DFT results

We ran GGA-PBEsol on RuRhAl$_{2}$ (Pm, monoclinic) and found that its formation energy is -0.9 eV/atom.
We ran GGA-PBE on In$_{2}$TeS (R$\bar{3}$m, rhombohedral) and found that its formation energy is -0.3 eV/atom.